Computed values

Q: What does N12 give for Na2Li3SbO5 (space group Cm)?
A: The E_form is -1.66 eV/atom.

Task: estimate the r2SCAN+D3(BJ) result for La4H8BrCl3 (space group Pm).
Answer: E_form -1.44 eV/atom

Q: What does PBEsol give for In6P2As3Sb (space group Pmm2)?
A: The E_form is -0.16 eV/atom.

Task: estimate the r2SCAN+SOC result for ScHfZrZn3 (space group I4/mmm) (remark: doubtful: it includes the strain energy of another functional's geometry).
Answer: E_form -0.32 eV/atom

Task: estimate the r2SCAN result for Mg2PbMnO6 (space group R3) (remark: doubtful: it includes the strain energy of another functional's geometry).
Answer: E_form -2.06 eV/atom

Task: estimate the PET-MAD-S 1.6 (machine-learned potential) result for Ca4Ga8SnGe3 (space group I4/mmm).
Answer: E_form -0.28 eV/atom

Task: estimate the SOGGA result for L12 NbRu3 (space group Pm-3m) (remark: doubtful: it includes the strain energy of another functional's geometry).
Answer: E_form -0.12 eV/atom

Q: What does MACE-MPA-0 (machine-learned potential) give for Ti6InGaO2 (space group Amm2)?
A: The E_form is -1.27 eV/atom.

Q: What does revTPSS give for La2AuSb4 (space group P-4m2)?
A: The E_form is -0.86 eV/atom.

Q: What does LDA give for Ta4NiPt3Si4 (space group P-43m) (remark: doubtful: it includes the strain energy of another functional's geometry)?
A: The E_form is -0.36 eV/atom.

Task: estimate the HSE06+D3(BJ) result for a nanosheet of Zr3TiTe8 (space group R-3m) (1L nanosheet) (remark: doubtful: it includes the strain energy of another functional's geometry).
Answer: E_form -0.76 eV/atom

Q: What does MACE-MPA-0 (machine-learned potential) give for Sc6Zn5Si (space group Cmmm)?
A: The E_form is -0.44 eV/atom.

Task: estimate the OFR2 result for Sc6HfZr (space group Pmm2).
Answer: E_form 0.01 eV/atom

Q: What does rSCAN give for MgB2GeO6 (space group R-3) (remark: doubtful: it includes the strain energy of another functional's geometry)?
A: The E_form is -2.54 eV/atom.

Q: What does MACE-MPA-0 (machine-learned potential) give for In4AlP3As2 (space group Imm2)?
A: The E_form is -0.29 eV/atom.

Q: What does PET-OMAD-S (machine-learned potential) give for TiIr2 (space group Cmmm)?
A: The E_form is -0.78 eV/atom.

Task: estimate the BEEF-vdW result for BaScCuTe3 (space group Cmcm) (remark: doubtful: it includes the strain energy of another functional's geometry).
Answer: E_form -1.16 eV/atom

Q: What does PBEsol give for CsKTi2O12I2 (space group C2)?
A: The E_form is -1.67 eV/atom.

Q: What does r2SCAN give for BaPtSi3 (space group I4mm)?
A: The E_form is -0.64 eV/atom.

Task: estimate the r2SCAN result for RbCdSbBr3Cl3 (space group P1).
Answer: E_form -1.32 eV/atom

Q: What does PET-OMat-S (machine-learned potential) give for PtIn2 (space group Fm-3m)?
A: The E_form is -0.49 eV/atom.

Q: What does rVV10 give for Ga2Se5 (space group C2/m)?
A: The E_form is -0.36 eV/atom.

Q: What does r2SCAN give for Sc3Ni8In (space group P3m1)?
A: The E_form is -0.44 eV/atom.

Task: estimate the BEEF-vdW result for Y4InSe3 (space group I4/mmm) (remark: doubtful: it includes the strain energy of another functional's geometry).
Answer: E_form -1.41 eV/atom

Q: What does PET-MAD-S 1.6 (machine-learned potential) give for Rh2B (space group Pnnm) (remark: doubtful: it relaxed to a cell whose proportions differ from the given one's by over 8%)?
A: The E_form is -0.32 eV/atom.

Q: What does r2SCAN+D3(BJ)-ATM give for TiSn2TaS8 (space group P2/m)?
A: The E_form is -0.96 eV/atom.

Task: estimate the optB86b-vdW result for Hf4NiSn (space group P4/mcc) (remark: doubtful: it includes the strain energy of another functional's geometry).
Answer: E_form -0.30 eV/atom

Q: What does LDA give for TlHClBr (space group Cm) (remark: doubtful: it includes the strain energy of another functional's geometry)?
A: The E_form is -0.76 eV/atom.

Q: What does r2SCAN give for Ir4Sb4SeS3 (space group R3)?
A: The E_form is -0.58 eV/atom.

Task: estimate the r2SCAN+SOC result for Ta2PtGe2 (space group C2/m) (remark: doubtful: it includes the strain energy of another functional's geometry).
Answer: E_form -0.29 eV/atom

Q: What does r2SCAN give for ZrTiB (space group Cm)?
A: The E_form is -0.47 eV/atom.

Q: What does PBEsol give for MgHg2SSe2 (space group Cmc21)?
A: The E_form is -0.56 eV/atom.